Compound	System	Theory	Remark	Result
a-Si3N4 with an areal density of 4.3 per nm² for NH2 and 4.3 per nm² for NH	reaction [CHO2]* + Hf(NMe2)4 → NMe2* + [CHO2]Hf(NMe2)3 (Hf(NMe2)4 = tetrakis(dimethylamido)hafnium) at a full inhibitor layer of HCOOH (bound by HCOOH + NH2* → CHO2* + NH3; 4.3 per nm²), less one molecule per cell,, at a gas pressure of 10 Pa, in a 1.16 nm² simulation cell	transition-state theory on rev-vdW-DF2//r²SCAN+rVV10	not checked against measurements; an unconfirmed saddle; its edge-sharing tetrahedra may be unusually reactive; one patch of a glass that a learned potential made; the slab has a lower form; with estimated vibrations	base-10 logarithm of the per-site net rate in s⁻¹ at 150 °C, assuming no competing reactions -8.0; base-10 logarithm of the per-site net rate in s⁻¹ at 250 °C, assuming no competing reactions -7.6; base-10 logarithm of the per-site net rate in s⁻¹ at 350 °C, assuming no competing reactions -7.3
H-terminated Si(110) (one H per top-layer Si atom)	reaction Si-H* + PH2(tBu) → Si-PH2* + isobutane (PH2(tBu) = (tert-butyl)phosphine), at a gas pressure of 10 Pa, in a 1.25 nm² simulation cell	transition-state theory on HSE06-D3(BJ)//r²SCAN+rVV10	r2SCAN+rVV10 missed its lab check on sticking probabilities; from a constrained structure, not a true saddle; with estimated vibrations	base-10 logarithm of the per-site net rate in s⁻¹ at 150 °C, assuming no competing reactions -39.1; base-10 logarithm of the per-site net rate in s⁻¹ at 250 °C, assuming no competing reactions -31.6; base-10 logarithm of the per-site net rate in s⁻¹ at 350 °C, assuming no competing reactions -26.5; base-10 logarithm of the per-site net rate in s⁻¹ at 450 °C, assuming no competing reactions -22.8
dimerized (100) face of Si0.5Ge0.5 (2×1 reconstruction, every dimer atom singly Cl-terminated)	reaction Cl* + SiHCl3 → H* + SiCl4, at a gas pressure of 10 Pa, in a 1.22 nm² simulation cell	transition-state theory on ωB97M-V//r²SCAN+rVV10	r2SCAN+rVV10 missed its lab check on sticking probabilities; one random arrangement of the alloy	base-10 logarithm of the per-site net rate in s⁻¹ at 150 °C, assuming no competing reactions -20.0; base-10 logarithm of the per-site net rate in s⁻¹ at 250 °C, assuming no competing reactions -16.3; base-10 logarithm of the per-site net rate in s⁻¹ at 350 °C, assuming no competing reactions -13.7; base-10 logarithm of the per-site net rate in s⁻¹ at 450 °C, assuming no competing reactions -11.8
a-SiO2 (4.1 OH/nm²)	reaction O-H* + MoO2Br2 → O-MoO2Br* + HBr at a full inhibitor layer of (dimethylamino)trimethylsilane (bound by SiMe3(NMe2) + H* → SiC3H9* + C2H7N; 2.8 per nm²), at a gas pressure of 10 Pa, in a 1.45 nm² simulation cell	transition-state theory on optB88-vdW//r²SCAN+rVV10	not checked against measurements; one patch of a glass that a learned potential made; the slab has a lower form; with estimated vibrations	base-10 logarithm of the per-site net rate in s⁻¹ at 250 °C, assuming no competing reactions -9.0; base-10 logarithm of the per-site net rate in s⁻¹ at 400 °C, assuming no competing reactions -7.3; base-10 logarithm of the per-site net rate in s⁻¹ at 550 °C, assuming no competing reactions -6.2